Simulation summary

Compound & Theory & W-C distance (new bond in the first product) [Å] & W-C Mayer bond order (new bond in the first product) & Hirshfeld charge on the W in the first product [e] & Al-F distance (new bond in the second product) [Å] & Al-F Mayer bond order (new bond in the second product) & Hirshfeld charge on the Al in the second product [e] \\
\hline
gas-phase ligand exchange between WO(CH₃)₂F₂ and Al(CH₃)₃ to form WO(CH₃)₃F and Al(CH₃)₂F & ωB97X-D3(BJ) & 2.09 & 1.07 & 0.73 & 1.67 & 1.06 & 0.65 \\